Calculated properties

We ran CHGNet 0.3.0 (machine-learned potential) on Pt2YGe2 [P4/nmm, #129] (at 6 GPa) and found that its V/N is 17.9 Å³/atom.
When W2SSe2Te [P3m1] (-0.8% biaxial strain in the (0001) plane) is calculated with HSE06+D3, the calculated minimum vertical band gap is 1.435 eV, the E(ε) − E(0) is 2.303 meV/atom and the mean in-plane normal stress in the tension-positive convention is -2.098 GPa.
We ran r²SCAN+D3(BJ) on W3NbS7Se [P3m1, #156] ((0001) in-plane biaxial strain of -1.5%) and found that its unit-cell edge length a is 3.178 Å, its unit-cell edge length c is 24.84 Å, its ρ is 7.245 g cm⁻³, its ⟨d_NN⟩ is 2.421 Å, its minimum distance from S to its nearest neighbors is 2.397 Å and its d_max from S to its first coordination shell is 2.437 Å.
When RbNa2Cu3P2 [R-3m] is calculated with PET-OMAD-S (machine-learned potential), the second-order elastic constant C44 is 34.03 GPa, the ν_H is 0.234, the v_L (polycrystal) is 4.111 km s⁻¹, the polycrystalline shear wave velocity is 2.422 km s⁻¹ and the θ_D from elastic constants is 295.9 K.
When Sr4TiCoO8 [Cmmm] is calculated with MACE-MPA-0 (machine-learned potential), the lowest optical phonon frequency at Γ (imaginary shown as negative) is 87.59 1/cm.
We ran SCAN on CdPbSTe [R3m, #160] and found that its m_e* is 0.38 m_e.
When In3PtPd2Ti3 [P-62m, #189] (+2.4% strain applied along the [0001] axis) is calculated with DFT (r2SCAN), the net magnetic moment μ is 0.22 Bohr magnetons per atom.
We ran SCAN+rVV10 on CrTi3HfC5 [R3m, #160] ((0001) in-plane biaxial strain of -0.75%) and found that its mean density of states in a window of roughly ±0.2 eV centred on E_F is 0.269 states/eV per atom, its E(ε) − E(0) is 2.167 meV/atom and its mean in-plane normal stress in the tension-positive convention is -4.367 GPa.
When W2MoSiC4 [P3m1] (P3m1 order with 30% unlike pairs) is calculated with OFR2, the mean density of states in a window of roughly ±0.4 eV centred on E_F is 0.517 states/eV per atom.
When SnFe2 [P-3m1, #164] (nonmagnetic calculation) is calculated with RPA@PBEsol (remark: doubtful: it includes the strain energy of another functional's geometry), the energy relative to the ferromagnetically initialized state is 336.9 meV per Fe atom.
We ran DFT (r2SCAN) on Hf2SnBaO6 [Pmm2, #25] and found that its ρ is 8.232 g cm⁻³, its ⟨d_NN⟩ is 2.153 Å, its unit-cell edge length a is 4.144 Å, its b-axis lattice constant is 8.285 Å, its unit-cell edge length c is 4.165 Å and its average distance from the Sn site to its 4 nearest neighbors is 2.379 Å.
When AlGa3N4 [Amm2] is calculated with N12, the V/N is 11.4 Å³/atom.
When ScPO4 [P6222] is calculated with LAK (remark: doubtful), the m_h* (harmonic average over directions) is 2.496 m_e.
When AlB2-type vanadium diboride (ε_biax = -2.4% in the (0001) plane, all other strains zero) is calculated with DFT (r2SCAN), the ⟨d_NN⟩ is 1.876 Å, the minimum distance from B to its nearest neighbors is 1.683 Å and the d_max from B to its first coordination shell is 1.683 Å.
We ran hybrid DFT (HSE06) on Pb3GeS4 [Pmn2_1, #31] and found that its ρ is 6.502 g cm⁻³, its ⟨d_NN⟩ is 2.640 Å, its unit-cell edge length a is 11.72 Å, its b-axis lattice constant is 6.029 Å, its unit-cell edge length c is 5.944 Å and its average distance from the Ge site to its 6 nearest neighbors is 2.962 Å.
We ran WC on NiAs-type NbS [P63/mmc] and found that its mean density of states in a window of roughly ±0.2 eV centred on E_F is 0.691 states/eV per atom and its mean magnitude of the group velocity on the Fermi surface is 5.258 10⁵ m/s.